DFT results

CuNiSc₂ (space group P4/mmm, no. 123)
functional: DFT-r2SCAN
elastic constant C11: 160 GPa
elastic constant C12: 78.7 GPa
elastic constant C13: 79.6 GPa
elastic constant C33: 154 GPa
elastic constant C44: 45.5 GPa
elastic constant C66: 47.3 GPa

AuRhTi₆ (space group Pm-3, no. 200)
functional: DFT-r2SCAN
free-carrier plasma energy without interband screening: 3.06 eV
minimum unscreened plasma energy over polarizations: 3.01 eV
lowest-energy plasmon: 13.88 eV
localized surface plasmon resonance quality factor −ε1/ε2 at 633 nm: 0.47
αs (opaque sample): 37 %
luminous transmittance T_lum for a 10 nm thin film: 23 %

H₄KLiN₂O₆S₂ (space group P2₁, no. 4)
functional: DFT-r2SCAN
elastic constant C11: 38.5 GPa
elastic constant C12: 16.8 GPa
elastic constant C13: 14.8 GPa
elastic constant C22: 46.6 GPa
elastic constant C23: 18.6 GPa
elastic constant C33: 38.6 GPa

Br₆CdRb₂Sr (space group P2₁/c, no. 14)
functional: r²SCAN+rVV10
electron effective mass in a direction tilted 7 degrees from the a axis: 0.52 m₀
electron mass transverse to that direction: 0.45 m₀

Ag₂GeRb₂Se₄ (space group Fddd, no. 70)
functional: r²SCAN+rVV10
n-type DOS effective mass: 0.26 m₀
Nc at 300 K: 3.3e+18 per cm³
energy separation between the two lowest conduction bands: 0.87 eV
hole eff. mass: 1.3 m₀
hole density-of-states effective mass: 3.0 m₀
effective valence band density of states (300 K): 1.3e+20 per cm³

Ta6Cr5Al (space group Immm)
functional: DFT-r2SCAN
Drude plasma energy ħΩ_p: 3.49 eV
rms electron group velocity at EF: 2.99 ×10⁵ m/s
bulk resistivity × electron mean free path: 12.9 ×10⁻¹⁶ Ω m²
minimum unscreened plasma frequency: 2.60 eV
plasma frequency along the direction where it is highest: 4.04 eV
best-axis ρλ: 9.96 ×10⁻¹⁶ Ω m²

Bi₂Se₆TbTl₃ (space group C2/m, no. 12)
functional: r²SCAN+rVV10
hole effective mass at 8° from the c axis: 0.52 m₀
hole effective mass at 8° from the normal to the bc plane: 0.98 m₀
mh* (∥ b): 1.2 m₀

Hf5Co4Ru (space group P4/mmm), 99Ru Mössbauer spectrum
functional: DFT-r2SCAN
Ru Mössbauer isomer shift with respect to ruthenium metal: -0.02 mm/s
eQV_zz(Ru): 0.07 mm/s

Ni₂₀P₁₃Y₆ (space group P-6, no. 174)
functional: DFT-r2SCAN
bulk modulus B0: 170 GPa

Ca(AsF6)(BF4) (space group Pnma)
functional: DFT-r2SCAN
average Bader volume of Ca: 11.5 Å³
average Bader volume of B: 1.0 Å³
average Bader volume of As: 5.0 Å³
average Bader volume of F: 14.0 Å³

AgAu (space group Pmmn, no. 59)
functional: DFT-r2SCAN
ratio of absorption cross-section to particle volume for a small sphere suspended in water at wavelengths of 400 to 700 nm: 36 μm²/μm³
ratio of absorption cross-section to particle volume for a small sphere suspended in water at wavelengths of 700 to 1350 nm: 1.2 μm²/μm³

AlIr₅Ta₄ (space group Pmmm, no. 47)
functional: DFT-r2SCAN
average Bader volume of Ta: 12.6 Å³
average Bader volume of Ir: 19.8 Å³
average Bader volume of Al: 5.8 Å³